{"compound": "one Cl atom replacing one O atom in a-InGaZnO4 at a reduced density of 4.75 g/cm³", "system": "charge -1, as a chloride ion, with two electrons trapped near it, with Cl bonded to Ga at 2.26 Å, In at 2.70 Å, Zn at 2.71 Å", "method": "r2SCAN", "remark": "a learned potential made the glass; in a larger cell the conduction band may take its electrons", "harmonic wavenumber of the highest localised defect vibration (host immobilised) [cm⁻¹]": 302, "net charge on that Cl (Bader partitioning) [e]": -0.67}